Calculated properties

crystal  symmetry  system  theory  remark  CBM effective mass [m0]
Mg3Zn4S2Se5  R3m, no. 160  shear strain of +3.38% between the [1-100] and [0001] directions  GGA-PBE  -  0.15
SiS2  C2, no. 5  -  PBE+D3  -  0.64
Pb2BiVO6  Pmm2  -  GGA-PBE  doubtful  2.34
Zr4S5Se3  Pm  -  GFN1-xTB (tight binding)  doubtful: it relaxed to a cell whose proportions differ from the given one's by over 8%  1.88
ordered Sn0.2Si0.8C  R3m, no. 160  shear strain of +6.75% between the [1-100] and [0001] directions  GFN1-xTB (tight binding)  -  0.69
scandium thallium sulfide ScTlS2  P63/mmc, no. 194  -  GLLB-SC  -  1.11
magnesium cadmium zinc oxide MgCd3Zn2O6  Cm, no. 8  -  PBEsol+U  -  0.13
HfGe2SiO8  Pmmm, no. 47  at 7.5 GPa  GGA-PBE  -  0.37
GaSc2Al3N6  Amm2  -  GGA-PBEsol  -  0.40
ordered Cd0.25Zn0.75S  P3m1, no. 156  shear strain of +6.75% between the [0001] and [11-20] directions  GGA-PBE  -  0.16
rubidium sulfide Rb2S3  Cmc21, no. 36  -  GGA-PBE  -  0.66
bismuth iodide BiI3  P-3, no. 147  ε_biax = +3.6% in the (0001) plane, all other strains zero  DFT-LDA  -  0.61